We ran detailed balance with unit sticking on RPBE//rev-vdW-DF2 on CpH adsorbed on Al/Ru-terminated RuAl(110) (remark: the same calculation in rev-vdW-DF2 missed its lab check on binding energies) and found that its log10 of the rate constant for desorption in s⁻¹ at 200 °C is 9.7, its log10 of the rate constant for desorption in s⁻¹ at 300 °C is 11.1 and its log10 of the rate constant for desorption in s⁻¹ at 400 °C is 12.0.